Computed values

Compound	Space group	Case	Functional	Remark	Result	lab value
Ag_Ru at the Σ5(310)[001] STGB in RuAl (CsCl structure)	-	1.18 solute atoms per nm²	r²SCAN	not checked against measurements; the solute's site lies off the boundary plane	segregation energy from the same sort of site in bulk RuAl (negative if bound) at the most stable site -0.02 eV	-
MoCl₄* on H-precovered Mo(110), 10.7 H nm⁻²	-	1.12 nm² cell	rev-vdW-DF2	it may split as it lands	nearest-neighbor distance from adsorbate Mo to surface Mo 2.52 Å; shortest Cl–Mo bond length between adsorbate and surface 2.52 Å; maximum Mo–Cl bond distance in the adsorbate 2.58 Å	-
breakdown of CH₃NH already adsorbed on Al/Sc-terminated Al₃Sc(111) into CH₃* and NH*	-	-	rev-vdW-DF2	this method missed its lab check	transition-state energy relative to the adsorbed reactant 1.31 eV	-
wurtzite Al₀.₆₇Sc₀.₃₃N doped with 8.33% Ga on the cation sites	-	(0001) film at +3% biaxial strain, one quasi-random Al28Sc16Ga4N48 cell	PBEsol	the same calculation in r2SCAN+rVV10 missed its lab check	electromechanical coupling factor kt² 44.3 %	-
MoSi2	I4/mmm	C11b structure, under a constant hydrostatic pressure of 8 GPa	RPBE	-	a-axis length 3.187 Å; cell parameter along the c axis 7.816 Å	MoSi2 (tetragonal CaC2 type, I4/mmm) at ambient pressure: a = 3.2, c = 7.861 Å
amorphous oxide with a metal composition of In:Ga:Zn = 1:2:1	-	Ga atom (neighbours O at 1.81, 1.85, 1.89 and 1.90 Å; nearest metal Zn at 3.04 Å; 3.02 Å from the defect) at interstitial H (charge +1; as a hydroxyl; nearest metals Zn at 2.3 Å, Ga at 2.5 Å, In at 2.7 Å, Zn at 2.8 Å and Ga at 3.0 Å)	LAK on r2SCAN geometries	such values missed their lab check; a learned potential made the glass; includes a lasting rearrangement of the glass	gallium-71 quadrupolar coupling C_Q 22.8 MHz; quadrupolar asymmetry 0.28	-
aqueous conversion of [Zr(C4H3O6)(OH)(H2O)3] (pentagonal bipyramidal, singlet, ligand bound by 1 alcohol O and 2 carboxyl O, protonated at alcohol O) to [Zr(C4H4O6)(OH)2(H2O)] (octahedral, singlet, ligand bound by 1 alcohol OH and 2 carboxyl O, protonated at alcohol O and coordinated alcohol O)	-	balanced by liquid water; ligand, in any protonation state: L-tartrate	LC-ωPBE-D3(BJ)/SMD//B3LYP-D4 with no outer waters	not checked against measurements	ΔG° at 25 °C 0.7 kJ mol⁻¹	-
the reaction AlH(N(CH3)2)* → Al(N(CH3)2)* + H* on Al-terminated γ-TiAl(110)	-	-	r2SCAN+rVV10//rev-vdW-DF2	the same calculation in rev-vdW-DF2 missed its lab check; no saddle, as the path falls straight to the products; the slab's lower magnetic state isn't used	ΔE_max of the proposed path vs. adsorbed reactant 0.30 eV	-
the gas-phase ion-pair formation e⁻ + SbHF → SbH⁺ + F⁻ + e⁻	-	-	r2SCAN-D4//ωB97X-D3(BJ)	not checked against measurements	thermochemical onset at 0 K 9.77 eV	-
gas-phase ion-pair formation e⁻ + SiMe3(NMe2) → SiMe3⁺ + NMe2⁻ + e⁻	-	-	r2SCAN-D4//ωB97X-D3(BJ)	not checked against measurements	thermochemical onset at 0 K 9.59 eV	-
NHN adsorbed on Ru(0001)	-	-	rev-vdW-DF2	this method missed its lab check	formation energy relative to NH₃(g) and H₂(g) 1.10 eV	-
CH₃CCH₂ on a C54 TiSi₂(131) surface terminated by both Si and Ti atoms (indexed with a < b < c)	-	-	rev-vdW-DF2	-	shortest C–Si bond length between adsorbate and surface 1.94 Å; shortest C–Ti bond length between adsorbate and surface 2.23 Å; shortest H–Ti bond length between adsorbate and surface 2.12 Å; maximum C–H bond distance in the adsorbate 1.14 Å; internal C-C bond length of the adsorbate 1.52 Å	-
Sn_i in amorphous Ta₄N₅	-	relaxed from the largest voids, mean over sites	r²SCAN	not checked against measurements; a learned potential made the glass; the glass settled further at some sites	incorporation energy with respect to bulk Sn 1.98 eV	-
amorphous oxide with a metal composition of In:Ga:Zn = 1:1:2	-	metal with a share of the trapped electrons at interstitial H (charge -1; with two electrons trapped on metals)	r2SCAN ΔSCF	not checked against measurements; a learned potential made the glass; some sites may ionize in a larger cell; some sites aren't minima in HSE06; most sites include a lasting rearrangement of the glass; most sites are probably less stable than at charge +1	site-to-site variation (1σ) in the In 3d core-level shift across the 20 sites where the atom in question is In 0.28 eV	-
single Au atom on freestanding 1H-phase MoSe₂ monolayer with two Se vacancies on opposite faces at nearest sites	-	where it lands	r2SCAN+rVV10	this method missed its lab check	magnitude of z relative to the sheet midplane 2.12 Å	-
Ir₃Si	I4/mcm, no. 140	r2SCAN structure	HSE06	-	G/A (ballistic) across (001) 0.394 ×10¹⁵ S/m²; G/A (ballistic) across (100) 0.412 ×10¹⁵ S/m²; G/A (ballistic) across (110) 0.417 ×10¹⁵ S/m²; G/A (ballistic) across (101) 0.409 ×10¹⁵ S/m²; G/A (ballistic) across (111) 0.417 ×10¹⁵ S/m²	-
otherwise clean Si(001)-(2×1) surface	-	reaction I* + H* → HI(g) (recombinative desorption) at the two atoms of one dimer (Ge-I and Ge-H), 2.36 nm² cell	r2SCAN+rVV10	-	d(I–H) at the TS (bond formed) 1.65 Å; transition-state interatomic distance of the Ge–H bond broken in the reaction 2.75 Å; transition-state interatomic distance of the Ge–I bond broken in the reaction 2.91 Å; lower bound on the imaginary vibrational wavenumber of the transition state 50 1/cm	-
CH₂NCH(ads) → CH₂NC(ads) + H(ads) on ε-TaN(101̄1) (N termination)	-	-	harmonic transition-state theory on RPBE//rev-vdW-DF2	the barrier may be too low, as DFT didn't follow the whole path	200 °C forward rate constant, log10(k/s⁻¹) 2.2; 300 °C forward rate constant, log10(k/s⁻¹) 4.2; 400 °C forward rate constant, log10(k/s⁻¹) 5.6; log10 kb (s⁻¹ per site, unit coverages) at 300 °C 4.7	-
3C-SiC:Ge (F-43m, [Ge] = 3.0×10²¹ cm⁻³, 6.25% of Si sites)	-	periodic array of neutral dopants, at the undoped r2SCAN lattice, no spin-orbit coupling	LAK on r2SCAN geometries	not checked against measurements	ratio of doped to pristine conduction band velocity where EF would lie with one electron per dopant, corrected for the array's zone folding 0.99; spectral weight retained by the unfolded CB at the energy that one electron per dopant would fill it to 99 %; Ge-derived fraction of the conduction band (CB) at the nominal Fermi level for one electron per impurity 5.4 %; conduction-band character from the original atom on the dopant site before substitution, at the one-electron-per-dopant Fermi level 4.8 %	-
low-density amorphous InGaZnO₄ (4.75 g/cm³)	-	Ga atom (with a share of the trapped electrons; neighbours O at 1.88, 1.89 and 2.04 Å; nearest metal Zn at 2.87 Å; 1.6 Å from the defect) at an O vacancy (charge 0; the missing O was bonded to 1 In, 2 Ga and 1 Zn; nearest metals Ga at 1.6 Å, In at 2.1 Å, Ga at 2.2 Å, Zn at 2.5 Å and Ga at 2.9 Å)	HSE06 ΔSCF on r2SCAN geometries	not checked against measurements; a learned potential made the glass	ΔEB(Ga 2p) with respect to the pristine-film Ga average -0.95 eV	-
splitting of an adsorbed CN species into atomic C and atomic N, both adsorbed on Rh(111)	-	-	harmonic transition-state theory on optB88-vdW//rev-vdW-DF2	the same calculation in rev-vdW-DF2 missed its lab check on barriers	200 °C forward rate constant, log10(k/s⁻¹) -3.3; 300 °C forward rate constant, log10(k/s⁻¹) -0.6; 400 °C forward rate constant, log10(k/s⁻¹) 1.3; log10 kb (s⁻¹ per site, unit coverages) at 300 °C -2.8	-
gaseous CoH(CO)	-	name: carbonylhydridocobalt	ωB97X-D3(BJ)	-	stockholder (Hirshfeld) charge on Co 0.19 e; stockholder (Hirshfeld) charge on H -0.20 e; carbonyl ligand Hirshfeld charge q(CO) 0.01 e; integrated spin density on the Co atom (Hirshfeld partitioning) 2.10; integrated spin density on the H atom (Hirshfeld partitioning) -0.01; sum of Hirshfeld spin populations on C and O of the carbonyl ligand -0.08	-
V_O-2H complex in a-InGaZnO with In:Ga:Zn = 1:1:4	-	-	DD-PBE0	a learned potential made the glass; not checked against measurements	RMS deviation from the site average of the lowest one-jump barrier in charge state 0, from two M–H to one M–H and one OH (M = metal) 0.18 eV; standard deviation of the easiest single hop's barrier height over sites, for H hopping from metal to metal in charge state 0 0.47 eV	-
hafnium-doped R3m InGaZnO₄ with a dopant concentration of 1.4×10²¹ cm⁻³ (11.1% of the indium sites)	-	crystal with Ga and Zn in separate layers, periodic array of neutral dopants, at the undoped r2SCAN lattice, site symmetry m, no spin-orbit coupling	HSE06 on r2SCAN geometries	not checked against measurements; another form is close in energy, and other methods may prefer it	electron Fermi energy (EF − Ec) from the unperturbed host band structure at the same carrier concentration 1.329 eV; Fermi-level DOS of the undoped crystal in the rigid-band approximation (RBA) at the same electron density n 2e+21 per eV per cm³	-